Si on Ga's site at the perfect screw dislocation in GaAs (space group F-43m) (Burgers vector 1/2⟨110⟩, line along ⟨110⟩, core structure: glide set, reconstructed with a double period, one defect per 16.0 Å of line) was studied in HSE06 on r²SCAN geometries (remark: the same calculation in r2SCAN missed its lab check in Si), where its binding energy to the dislocation (positive = attractive) for a mid-gap Fermi level, charge state 0 at the core and +1 in the bulk equals 0.22 eV and its dislocation binding energy of the defect with charge +1, positive if attractive equals 0.19 eV.

Within dielectric-dependent r²SCAN hybrid on r²SCAN geometries, Al on In's site at the P core of the 30° Shockley partial in cubic InP (space group No. 216) (Burgers vector 1/6⟨112⟩, line along ⟨110⟩, glide plane (111), core structure: glide set, with its core atoms paired along the line, one defect per 16.7 Å of line) (remark: the same calculation in r2SCAN missed its lab check in Si) is found to have a dislocation binding energy of the defect with charge 0, positive if attractive of 0.15 eV.

Al on Si's site at the Si core of the Frank partial of vacancy type in hexagonal SiC (space group No. 186) (polytype 4H, Burgers vector b = 1/4[0001], line sense ⟨11-20⟩, fault lying in (0001), best core structure located, defects 12.3 Å apart along the core) was studied in r²SCAN (remark: this method missed its lab check in Si; the clean core has a lower form, which was corrected for), where its E$_b$ to the dislocation (E$_b$ > 0 attractive), E$_F$ − E$_{VBM}$ = 0.57 eV equals 1.75 eV and its E$_b$ to the dislocation (E$_b$ > 0 attractive), E$_F$ − E$_{VBM}$ = 1.74 eV equals 0.66 eV.

Pd on Ge's site at the 90° Shockley partial in cubic Ge (space group No. 227) (Burgers vector 1/6⟨112⟩, line along ⟨110⟩, glide plane (111), core structure: glide set, with the double-period reconstruction, one defect per 16.1 Å of line) was studied in HSE06 on r²SCAN geometries (remark: the same calculation in r2SCAN missed its lab check in Si; an electronic state is unsure), where its E$_b$ to the dislocation (E$_b$ > 0 attractive), E$_F$ − E$_{VBM}$ = 0.04 eV equals 1.06 eV and its E$_b$ to the dislocation (E$_b$ > 0 attractive), E$_F$ − E$_{VBM}$ = 0.61 eV equals 1.53 eV.

Within RPBE on PBEsol geometries, Re on W's site at the 1/2⟨111⟩ screw dislocation in W (space group Im-3m) (Burgers vector 1/2⟨111⟩, line along ⟨111⟩, one defect per 8.2 Å of line) (remark: the same calculation in r2SCAN missed its lab check) is found to have a defect–dislocation binding energy, positive for attraction of 0.22 eV.

S on Sb's site at the Ga core of the 90° Shockley partial in GaSb (space group F-43m) (Burgers vector 1/6⟨112⟩, line along ⟨110⟩, glide plane (111), core structure: glide set, with the double-period reconstruction, one defect per 17.3 Å of line) was studied in HSE06 on r²SCAN geometries (remark: the same calculation in r2SCAN missed its lab check in Si; includes the potential of a charged line, which depends on the cell; an electronic state is unsure), where its dislocation binding energy of the defect with charge +1, positive if attractive equals 0.69 eV.

Within r²SCAN, N on O's site at the threading mixed (a+c) dislocation in ZnO (space group P63mc) (Burgers vector 1/3⟨11-23⟩, line along [0001], glide plane (1-100), lowest core structure found, one defect per 10.4 Å of line) (remark: this method missed its lab check in Si; the core shifts or is rebuilt, so it depends on the defects' spacing; may not be converged with the cell's size) is found to have an E$_b$ to the dislocation (E$_b$ > 0 attractive), E$_F$ − E$_{VBM}$ = 0.11 eV of 1.09 eV and an E$_b$ to the dislocation (E$_b$ > 0 attractive), E$_F$ − E$_{VBM}$ = 1.19 eV of 0.31 eV.

S on P's site at the P core of the 30° Shockley partial in cubic GaP (space group No. 216) (Burgers vector 1/6⟨112⟩, line along ⟨110⟩, glide plane (111), core structure: glide set, with its core atoms paired along the line, one defect per 15.4 Å of line) was studied in HSE06 on r²SCAN geometries (remark: the same calculation in r2SCAN missed its lab check in Si; includes the potential of a charged line, which depends on the cell), where its E$_b$ to the dislocation (E$_b$ > 0 attractive), E$_F$ − E$_{VBM}$ = 0.36 eV equals -0.02 eV and its E$_b$ to the dislocation (E$_b$ > 0 attractive), E$_F$ − E$_{VBM}$ = 1.34 eV equals 1.37 eV.

Ti on Ta's site at the ⟨100⟩ edge dislocation in cubic Ta (space group No. 229) (slip vector ⟨100⟩ on (011), line sense along ⟨011⟩, one defect per 9.3 Å of dislocation length) was studied in RPBE on PBEsol geometries (remark: the same calculation in r2SCAN missed its lab check), where its defect–dislocation binding energy, positive for attraction equals 0.52 eV.

Within HSE06 on r²SCAN geometries, Pd on Si's site at the Frank partial of interstitial type in cubic Si (space group No. 227) (Burgers vector 1/3⟨111⟩, line along ⟨110⟩, fault plane (111), core structure: 5/7 ring, with every atom fourfold, one defect per 15.4 Å of line) (remark: the same calculation in r2SCAN missed its lab check) is found to have a dislocation binding energy of the defect with charge 0, positive if attractive of 1.84 eV.

Within r²SCAN, the Te vacancy at the Te core of the 30° Shockley partial in cubic CdTe (space group No. 216) (Burgers vector 1/6⟨112⟩, line direction ⟨110⟩, glide plane (111), lowest-energy core found, one defect per 18.5 Å of line) (remark: this method missed its lab check in Si; includes the potential of a charged line, which depends on the cell) is found to have a dislocation binding energy of the defect with charge +2, positive if attractive of 1.66 eV.